DFT results

thallous telluride (C2/c, no. 15) by HSE06 => calculated minimum direct energy gap 0.99 eV